| Formula | Space group | System | Functional | Result |
|---|---|---|---|---|
| SrCrF6 | C2/m | - | HSE | electronic contribution to the dielectric constant 2.54; refraction index 1.60; double refraction 0.062; electronic zero-frequency reflectivity R(0) 0.053; electronic contribution to the polarizability 8.12 Å³ per formula unit |
| MgZnGe2O6 | C2/c | at 600 K | r²SCAN | lattice thermal conductivity 3.0 W m⁻¹ K⁻¹; isotopically pure lattice thermal conductivity 3.0 W m⁻¹ K⁻¹; lattice thermal conductivity including grain-boundary scattering (100 nm grains) 2.4 W m⁻¹ K⁻¹; lattice thermal diffusivity 0.87 mm²/s; isochoric heat capacity Cv 3.41 MJ/(m³ K); anharmonic linewidth/frequency (heat-capacity-weighted, %) 4.0 |
| Ba2OS | Pmn21 | temp. 300 K | r²SCAN+rVV10 | lattice thermal conductivity 2.1 W m⁻¹ K⁻¹; isotopically pure lattice thermal conductivity 2.1 W m⁻¹ K⁻¹; lattice thermal conductivity including grain-boundary scattering (100 nm grains) 1.7 W m⁻¹ K⁻¹; lattice thermal diffusivity 1.4 mm²/s; isochoric heat capacity Cv 1.46 MJ/(m³ K); anharmonic linewidth/frequency (heat-capacity-weighted, %) 4.4 |
| ZrF4 | P-1 | - | r²SCAN | c_v at 298 K 0.611 J/g·K |